Within DFT (r2SCAN), a (110)-oriented surface of AuMn2Zr3 (No. 123) (6.7 Å thick film) is found to have a density of states within about 0.2 eV of the Fermi level of 0.755 states/eV per atom, a spin polarisation near the Fermi level of -24.19 % and a largest spin moment on one atom of 3.430 μB.
Within DFT-PBEsol, a (101)-oriented surface of Pd2Ti3 (No. 123) (8.4 Å thick film) is found to have a density of states within about 0.2 eV of the Fermi level of 1.255 states/eV per atom, a spin polarisation near the Fermi level of 11.66 % and a largest spin moment on one atom of 0.960 μB.
A (001)-oriented surface of Sc5Si2Te2 (No. 64) (10.8 Å thick film) was studied in hybrid DFT (HSE06), where its density of states within about 0.2 eV of the Fermi level equals 0.633 states/eV per atom.
Ir2LaB2C (No. 139) was studied in DFT-PBEsol, where its density of states within about 0.2 eV of the Fermi level equals 0.402 states/eV per atom.
The (11-20) surface of BaCaNi4Ge2 (P-6m2) (10.2 Å film) was studied in DFT (r2SCAN) (remark: doubtful), where its density of states within about 0.2 eV of the Fermi level equals 0.653 states/eV per atom.
Within vdW-DF2, Sc3CAs (Cmcm) is found to have a density of states within about 0.2 eV of the Fermi level of 0.821 states/eV per atom.
Within DFT-PBEsol, a (110)-cut slab of Al3Ni2Mn (around 8 angstroms thick, outermost aluminum swapped out for gallium) is found to have a density of states within about 0.2 eV of the Fermi level of 0.484 states/eV per atom, a spin polarisation near the Fermi level of -4.04 % and a largest spin moment on one atom of 3.096 μB.
Within DFT (r2SCAN), a (010)-oriented surface of SnAg5Se6 (No. 12) (17.3 Å thick film) is found to have a density of states within about 0.2 eV of the Fermi level of 0.497 states/eV per atom.
Within BEEF-vdW, Pt5Co (No. 65) is found to have a density of states within about 0.2 eV of the Fermi level of 1.303 states/eV per atom, a spin polarisation near the Fermi level of -32.49 % and a largest spin moment on one atom of 2.066 μB.
Within DFT (r2SCAN), a (001)-oriented surface of MnP-type NiSi (No. 62) (8.3 Å thick film) is found to have a density of states within about 0.2 eV of the Fermi level of 0.435 states/eV per atom.
Within DFT-PBEsol, a (100)-oriented surface of Al5W2 (No. 127) (13.7 Å thick film) (remark: doubtful) is found to have a density of states within about 0.2 eV of the Fermi level of 0.553 states/eV per atom.
A (10-10)-oriented surface of Sc3As2S (No. 164) (16.3 Å thick film) was studied in WC, where its density of states within about 0.2 eV of the Fermi level equals 0.572 states/eV per atom.